Calculated properties

isotropic Eliashberg theory in r²SCAN predicts that La3Pd4 intermetallic (space group R-3) has an isotropic Eliashberg Tc (r2SCAN, SOC-corrected where applicable) of 0.6 K. isotropic Eliashberg theory in r²SCAN predicts that Pd2In3 intermetallic (space group P-3m1) has an isotropic Eliashberg Tc (r2SCAN, SOC-corrected where applicable) of 0.0 K. isotropic Eliashberg theory in r²SCAN predicts that CaAg2Ge2 (space group I4/mmm) has an isotropic Eliashberg Tc (r2SCAN, SOC-corrected where applicable) of 0.0 K. isotropic Eliashberg theory in r²SCAN predicts that YCu4Si3 (space group P4/mmm) has an isotropic Eliashberg Tc (r2SCAN, SOC-corrected where applicable) of 0.0 K. Eliashberg theory (on r²SCAN's linear response, with PBEsol's spin-orbit correction) gives zirconium niobium mercury carbide (ZrNbHgC) (space group P63mc) (spin-orbit: if heavy) an isotropic Eliashberg Tc (r2SCAN, SOC-corrected where applicable) of 0.7 K, an anisotropic Migdal–Eliashberg critical temperature Tc (r²SCAN, SOC-corrected where applicable) of 0.7 K, an electron-phonon mass enhancement parameter λ of 0.45, a logarithmic average phonon frequency ω_log of 18.2 meV, an electronic heat capacity coefficient calculated with r2SCAN, after any correction for spin-orbit interaction of 6.80 mJ/(mol K²) and a defect-free London length λL calculated with r2SCAN, including the spin-orbit correction if any of 61 nm. isotropic Eliashberg theory in r²SCAN gives YMg4Pd intermetallic (space group Pmma) an isotropic Eliashberg Tc (r2SCAN, SOC-corrected where applicable) of 0.0 K. isotropic Eliashberg theory in r²SCAN gives yttrium indium nitride (Y3InN2) (space group P63/mmc) an isotropic Eliashberg Tc (r2SCAN, SOC-corrected where applicable) of 1.3 K. isotropic Eliashberg theory in r²SCAN predicts that Sc3PdGa3 intermetallic (space group C2/m) has an isotropic Eliashberg Tc (r2SCAN, SOC-corrected where applicable) of 0.0 K. isotropic Eliashberg theory in r²SCAN predicts that Mo5B6 (space group Cmmm) has an isotropic Eliashberg Tc (r2SCAN, SOC-corrected where applicable) of 8.4 K. isotropic Eliashberg theory in r²SCAN predicts that scandium indium sulfide (Sc2InS) (space group P63/mmc) (spin-orbit: if heavy) has an isotropic Eliashberg Tc (r2SCAN, SOC-corrected where applicable) of 0.0 K. isotropic Eliashberg theory in r²SCAN predicts that Ca4Rh3 intermetallic (space group C2/c) has an isotropic Eliashberg Tc (r2SCAN, SOC-corrected where applicable) of 0.1 K. isotropic Eliashberg theory in r²SCAN predicts that niobium copper silicide (Nb2CuSi2) (space group Immm) has an isotropic Eliashberg Tc (r2SCAN, SOC-corrected where applicable) of 0.2 K.